{"formula": "Ir2Ni", "sg": "I4/mmm", "xc": "SevenNet-l3i5 (machine-learned potential)", "cell volume per atom [A^3/atom]": 14}
{"formula": "(110)-oriented Mn2CoZn surface", "sg": "P4mm", "case": "8.0 Å slab", "xc": "HISS", "remark": "doubtful: it includes the strain energy of another functional's geometry", "surface formation energy [J/m²]": 0.7}
{"formula": "LaCu2O4", "sg": "I41/a", "xc": "optPBE-vdW", "D(E) averaged from about 0.4 eV below to about 0.4 eV above E_F [states/eV per atom]": 0.391, "DOS spin polarization near E_F [%]": 11.53, "largest on-site spin moment [μ_B]": 0.239}
{"formula": "Sr3SeTe2", "sg": "Immm", "case": "(010) surface, 13.0 Å film", "xc": "SevenNet-0 (machine-learned potential)", "surface formation energy [J/m²]": 0.2}
{"formula": "LaAuS2", "sg": "Pbcm", "case": "Y-for-La substitution (Y_{La}), 1 out of 8", "xc": "HSE06", "computed max. energy gap near E_F [eV]": 2.040, "computed E_LUMO − E_HOMO [eV]": 2.040}
{"formula": "Ta5Nb3N6", "sg": "C2/m", "xc": "HSE06", "cell volume per atom [A^3/atom]": 12}
{"formula": "rhombohedral potassium niobate", "sg": "R3m", "xc": "HSE06", "computed max. energy gap near E_F [eV]": 3.897, "computed E_LUMO − E_HOMO [eV]": 3.897}
{"formula": "HfRhSi", "case": "(100)-oriented film, t ≈ 13 Å, outermost Hf atoms replaced with Nb", "xc": "MS-PBEl", "D(E) averaged from about 0.2 eV below to about 0.2 eV above E_F [states/eV per atom]": 0.541, "DOS spin polarization near E_F [%]": 10.01, "largest on-site spin moment [μ_B]": 0.486}
{"formula": "ZrOsAs", "sg": "P31m", "case": "Al-for-As substitution (Al_{As}) (next to 6 Os and 3 Zr), 1 out of 9", "xc": "PET-MAD-S 1.6 (machine-learned potential)", "substitution energy [eV]": -1.1}
{"formula": "(001)-oriented V8Mo4Cr surface", "sg": "C2/m", "case": "9.1 Å slab", "xc": "PBEsol", "surface formation energy [J/m²]": 3.3}
{"formula": "Ba2AuGa3Al4", "sg": "P-4m2", "case": "La substituting for Ba, 1 in 8", "xc": "HSE06", "D(E) averaged from about 0.4 eV below to about 0.4 eV above E_F [states/eV per atom]": 0.271}
{"formula": "Mn2TiSe4", "sg": "Cm", "case": "(010) surface, 5.2 Å film", "xc": "HISS", "remark": "doubtful: the cells may be in different spin or electronic states, so their differences needn't come from the stated change", "largest on-site spin moment [μ_B]": 4.526}